{"formula": "Mo on S's site beside a vacancy of S across the layer in free-standing monolayer 2H-MoS2", "xc": "rev-vdW-DF2", "remark": "not checked against measurements", "binding energy (positive if they attract) (between neutral defects) [eV]": 0.19}